C54 TiSi2, (001)-oriented surface, 4.3 Å film; PBE; γ_surf 1.81 J m-2
As1 Mg1 Na1 in P4/nmm, (100)-oriented surface, 10.9 Å film; LAK (remark: doubtful: it includes the strain energy of another functional's geometry); γ_surf 0.64 J m-2
rock-salt MgO, (110)-oriented surface, 7.4 Å film; PBE (remark: doubtful: it includes the strain energy of another functional's geometry); γ_surf 2.18 J m-2 [measured: MgO (Fm-3m): mean surface energy = 1 J/m² (298 K, in vacuum or inert gas)]
Mg3 P2 in P-3m1, (11-20)-oriented surface, 10.3 Å film; r2SCAN (remark: doubtful: it includes the strain energy of another functional's geometry); γ_surf 0.98 J m-2
In5P2As3 in R3m, (11-20) surface, 4.2 Å film; LDA (remark: doubtful: it includes the strain energy of another functional's geometry); γ_surf 0.59 J m-2
In2Ga3As5 in I-4m2, (100) surface, 4.1 Å film; PBE (remark: doubtful: it includes the strain energy of another functional's geometry); γ_surf 0.42 J m-2
Nb1 W2 in I4/mmm, (001)-oriented surface, 19.4 Å film; PET-OMat-S (machine-learned potential); γ_surf 4.17 J m-2
Mo1 Si4 W1 in P4/nmm, (100)-oriented surface, 6.4 Å film; PBE; γ_surf 2.66 J m-2
Li1 Ni1 O2 in C2/m, (100)-oriented surface, 4.8 Å film; PBE; γ_surf 0.64 J m-2
BN in F-43m, (110) surface, 7.6 Å film; rSCAN (remark: doubtful: it includes the strain energy of another functional's geometry); γ_surf 3.00 J m-2
Ge1 Si5 W3 in Imm2, (010)-oriented surface, 14.6 Å film; PBE; γ_surf 2.71 J m-2
Ga2Al2P3Cl3 in C2, (100) surface, 20.5 Å film; PBEsol; γ_surf 0.49 J m-2
N2 O1 Si1 Ti1 in Cc, (010)-oriented surface, 8.7 Å film; r2SCAN (remark: doubtful: it includes the strain energy of another functional's geometry); γ_surf 1.66 J m-2
Bi1 O2 Y2 in I4/mmm, (101)-oriented surface, 11.1 Å film; MACE-MPA-0 (machine-learned potential); γ_surf 0.66 J m-2
C2 Nb1 Ta1 in P-6m2, (11-20)-oriented surface, 3.7 Å film; PBEsol; γ_surf 2.36 J m-2
delafossite LaCuO2 in R-3m, (11-20)-oriented surface, 3.9 Å film; r2SCAN; γ_surf 0.73 J m-2